crystal & symmetry & system & method & remark & ΔE_f [eV/atom] \\
\hline
Al2Ag2S3Te & C2 & - & DFT-HSE06 & - & -0.8 \\
Sn2CuNi8Pd & P3m1 & - & DFT-PBEsol & - & 0.0 \\
Al3PtRh2Hf3 & P-62m & - & DFT-PBEsol & - & -0.9 \\
SnMg5STeSe4 & Cm & - & MACE-MPA-0 (machine-learned potential) & - & -1.0 \\
monoclinic NaSbS2 & C2/c & started as P-1 & SevenNet-0 (machine-learned potential) & - & -0.7 \\
Sc3C2 & P-3m1 & - & DFT-PBEsol & - & -0.5 \\
HfGe2SSe5 & Cm & - & rev-vdW-DF2 & - & -0.5 \\
AlSnGaNi2 & P2/m & - & optB88-vdW & doubtful: it includes the strain energy of another functional's geometry & -0.3 \\
NiTiGe & P-6m2 & - & RPA@r²SCAN & - & -0.6 \\
TiCdK2O4 & I-4 & - & vdW-DF-C09 & doubtful: it includes the strain energy of another functional's geometry & -2.3 \\
MoPbF6 & P312 & - & DFT-HSE06 & - & -2.6 \\
H8As2ClF & F-43m & - & DFT (LDA) & doubtful: it includes the strain energy of another functional's geometry & -0.3 \\
W3Si5C8 & P3m1 & - & DFT-HSE06 & doubtful: it includes the strain energy of another functional's geometry & 0.2 \\
Ru3WTi2Si3 & Amm2 & - & PET-OMat-S (machine-learned potential) & - & -0.6 \\
Pt5Ru2Al7 & Cmmm & - & BEEF-vdW & - & -0.9 \\
CrCa2N3 & P-1 & - & DFT-HSE06 & - & -0.8 \\
AlAgSe2 & Amm2 & - & mBEEF & doubtful: it includes the strain energy of another functional's geometry & -0.6 \\
WCo7 & Fm-3m & - & DFT-r2SCAN & - & 0.1 \\
SnPbAl2Rb2 & P4mm & - & DFT-HSE06 & doubtful: it includes the strain energy of another functional's geometry & -0.1 \\
Ta2TiCo9 & R3m & - & DFT-PBEsol & - & -0.3 \\
Zn3AuTi4 & P4/mmm & - & SCAN+rVV10 & doubtful: it includes the strain energy of another functional's geometry & -0.3 \\
Al5RhZr & P4/mmm & - & DFT-PBEsol & - & -0.6 \\
MnPtCo2 & Pmmm & - & DFT-HSE06 & not the ground state; doubtful: it includes the strain energy of another functional's geometry & 0.0 \\
ZnCdRb2F6 & Fm-3m & - & PET-MAD-S 1.6 (machine-learned potential) & - & -2.8 \\
Ga2MnPO8 & Cmmm & - & DFT-PBEsol & - & -1.8 \\
CsIBr6 & P-1 & started as P-1 & DFT-HSE06 & doubtful: it relaxed to a cell whose proportions differ from the given one's by over 8% & -0.6 \\
Co2PdSi4 & R-3m & - & MACE-MPA-0 (machine-learned potential) & - & -0.5 \\
Pb4Te3Se & Pm-3m & - & DFT-PBEsol & - & -0.4 \\
Ru3Al2Si & Cmmm & - & DFT-r2SCAN & - & -0.8 \\
NaAs3O4Br2 & Amm2 & - & DFT-PBEsol & - & -1.1 \\
WMo2S2Se4 & P3m1 & - & r²SCAN+D3(BJ) & - & -0.8 \\
ReV & R-3m & - & DFT-PBEsol & - & 0.0 \\